Calculated properties

TiCoPtAl (space group I-4m2)
functional: LDA
average Fermi velocity: 2.187 10⁵ m/s

L10 AuCu (space group P4/mmm, tetragonal), -1.6% uniaxial strain along [001]
functional: GGA-PBEsol
remark: doubtful
average Fermi velocity: 9.364 10⁵ m/s

TaPd₂ (space group Immm, orthorhombic), +2.4% biaxial strain in the (001) plane
functional: r²SCAN
average Fermi velocity: 5.138 10⁵ m/s
elastic strain energy: 19.84 meV/atom
avg. in-plane stress (+ = tension): 8.362 GPa

BaCu₃ (space group R3̄m, rhombohedral)
functional: r2SCAN+SOC
remark: doubtful
average Fermi velocity: 4.728 10⁵ m/s

TiTaMoRh (space group F4̄3m, cubic)
functional: LDA
average Fermi velocity: 3.617 10⁵ m/s

AgZr (space group P3̄m1, trigonal)
functional: GGA-PBEsol
remark: doubtful
average Fermi velocity: 3.037 10⁵ m/s

tantalum diantimonide (space group I4/mmm, tetragonal)
functional: MS1
remark: doubtful
average Fermi velocity: 7.544 10⁵ m/s

WMoIrAl (space group Pmmm, orthorhombic)
functional: GGA-PBEsol
remark: doubtful
average Fermi velocity: 3.774 10⁵ m/s

MgZrNi2 (space group Amm2)
functional: vdW-DF-cx
remark: doubtful
average Fermi velocity: 2.949 10⁵ m/s

D022 VNi3 (space group I4/mmm)
functional: WC
average Fermi velocity: 2.711 10⁵ m/s

Mg₂PtAg (space group P4/mmm, tetragonal)
functional: LAK
average Fermi velocity: 8.825 10⁵ m/s

PdAu₃ (space group I4/mmm, tetragonal)
functional: HSE06
remark: doubtful
average Fermi velocity: 12.10 10⁵ m/s

MgNbCo₂ (space group P4/mmm, tetragonal), on the lattice of MgNbPt2
functional: HSEsol
remark: doubtful
average Fermi velocity: 5.634 10⁵ m/s

hcp cadmium (space group P6₃/mmc, hexagonal), -2.25% uniaxial strain along [11-20]
functional: r²SCAN
remark: doubtful
average Fermi velocity: 14.70 10⁵ m/s

YGa (space group Cmcm, orthorhombic)
functional: GGA-PBEsol
remark: doubtful
average Fermi velocity: 2.723 10⁵ m/s

Cd2PtAg (space group P4/mmm)
functional: GGA-PBEsol
remark: doubtful
average Fermi velocity: 9.684 10⁵ m/s